compound & case & theory & remark & result \\
\hline
(101)-oriented alpha-cristobalite SiO$_{2}$ with a silanol number of 4.9 OH/nm2 (all single silanols) & reaction O-WF5* + Me2NNH2 → O-WF4(NHNMe2)* + HF (co-reactant's ligand exchange; following O-H* + WF6 → O-WF5* + HF; the grafted W is bonded to one O of the surface), lateral cell size 1.63 nm² & HSE06-D3(BJ)//r2SCAN+rVV10 & - & vacuum-aligned lowest empty level of the slab after reaction and purge of any gaseous product -3.76 eV \\
β-Si3N4(0001) with 6.0 NH2 and 6.0 NH per nm² & reaction N-SiH2Me* + NH3 → N-SiHMe(NH2)* + H2 (co-reactant's ligand exchange; following N-H* + SiH3Me → N-SiH2Me* + H2; the grafted Si is bonded to one NH of the surface), 1.50 nm² cell & HSE06-D3(BJ)//r2SCAN+rVV10 & - & vacuum-aligned lowest empty level of the slab after reaction and purge of any gaseous product -0.81 eV \\
Ge(111) with a single hydrogen atom chemisorbed on each first-layer germanium atom & etch step (*Ge)Ge(OH)3 + HCl(g) → *GeH + GeCl(OH)3(g) (HCl breaking the last Ge-Ge back bond), 1.25 nm² slab model & HSE06-D3(BJ)//r2SCAN+rVV10 & its k-points omit Γ, so the gap may be too wide & lowest unoccupied eigenvalue of the reacted slab, referenced to the vacuum level, with no gas-phase products present -3.05 eV \\
Si$_{0.5}$Ge$_{0.5}$(100) with coadsorbed OH (on every dimer Si) and H (on every dimer Ge) in an alternating-side pattern along the row & etch step (*Ge)2(*GeH)Si(OH) + H2O(g) + H2O(g) → (*Ge)(*GeH)Si(OH)2 + *GeH + H2O(g) (H2O breaking the Si-Ge back bond, with a second H2O as the proton's relay), Si site with initial bond lengths Si-O 1.66 Å and Si-Ge 2.39, 2.39, 2.46 Å, breaking the 2.39 Å bond, 1.22 nm² cell & r2SCAN+rVV10 & its k-points omit Γ, so the gap may be too wide; one random arrangement of the alloy & lowest unoccupied eigenvalue of the reacted slab, referenced to the vacuum level, with no gas-phase products present -3.01 eV \\